When shandite-type Ni3Sn2S2 (R-3m) (at 15 GPa) is calculated with rev-vdW-DF2, the electronic DOS in a window of about ±0.2 eV centered on the Fermi energy is 0.481 states/eV per atom.